Simulation summary

Q: What does r2SCAN + a Boltzmann size-effect model give for Pd3Be [Cmcm] ((011) top surface, current in that plane and perpendicular to [100], single crystal with fully diffuse surfaces) (remark: not checked against measurements; its bulk resistivity comes from a calculation that missed its lab check)?
A: The square-wire resistivity at 295 K and 5 nm linewidth is 35.3 μΩ·cm, the square-wire resistivity at 295 K and 10 nm linewidth is 20.5 μΩ·cm and the square-wire resistivity at 295 K and 20 nm linewidth is 13.1 μΩ·cm.